Computed values

Crystal; Symmetry; System; Theory; Remark; Result
Ru4SiGe; Pmc21; 1 + 1 superlattice; HSE; -; calculated energy gap 0.0 eV
CuNiAlB2; Cmmm; 1 + 1 superlattice; SCAN; doubtful: it includes the strain energy of another functional's geometry; enthalpy of formation 0.0 eV/atom
NbRuIrCu; Pmmm; -; r²SCAN; -; density of electronic states g(E) within roughly 0.4 eV on either side of the Fermi level 0.739 states/eV per atom
ordered Nb2Co2In0.5Ga0.5; Pmc21; (2,2) superlattice; r²SCAN; -; average nearest-neighbor distance around Ga (CN = 14) 2.877 Å